TaSiC2 [P3m1] by GGA-PBEsol => bulk modulus 208 GPa
barium tin titanium oxide Ba2SnTiO6 [Fm-3m], at 3 GPa by GGA-PBEsol => bulk modulus 178 GPa
L12 CoPd3 by GGA-PBEsol => bulk modulus 205 GPa
B2 MgAu [Pm-3m] by DFT-LDA => bulk modulus 103 GPa
Ir6TaGeSi [P-6] by MACE-MPA-0 (machine-learned potential) => bulk modulus 298 GPa
face-centered cubic rhodium by MACE-MPA-0 (machine-learned potential) => bulk modulus 298 GPa; vs lab value: bulk modulus = 270.5 GPa (fcc)
intermetallic NiPd3 [Pm-3m] by SevenNet-0 (machine-learned potential) => bulk modulus 191 GPa
trinickel silicide (Ni3Si) [Pm-3m] by r²SCAN => bulk modulus 237 GPa
ordered Ga0.8Al0.2As [I-4] by PET-OMat-S (machine-learned potential) => bulk modulus 61 GPa
Ta2Nb3P5 [R-3m] by PET-OMAD-S (machine-learned potential) => bulk modulus 175 GPa
CuGa4 [Im-3m] by PET-OMat-S (machine-learned potential) => bulk modulus 60 GPa
cobalt ruthenium silicide CoRu3Si8 [Cmmm] by MACE-MPA-0 (machine-learned potential) (remark: doubtful: it relaxed to a cell whose proportions differ from the given one's by over 8%) => bulk modulus 158 GPa
magnesium lanthanum lutetium germanide MgLaLuGe2 [Cmmm] by SevenNet-l3i5 (machine-learned potential) => bulk modulus 68 GPa
B1 indium nitride, at 3 GPa by r²SCAN => bulk modulus 201 GPa; vs lab value: InN (rock-salt, Fm-3m): bulk modulus = 163 GPa (high-pressure phase, zero-pressure value, energy-dispersive XRD)
half-Heusler LuNiSb [F-43m] by PET-OMat-S (machine-learned potential) => bulk modulus 101 GPa
palladium zinc lead oxide PdZnPb2O6 [R3] by GGA-PBEsol => bulk modulus 111 GPa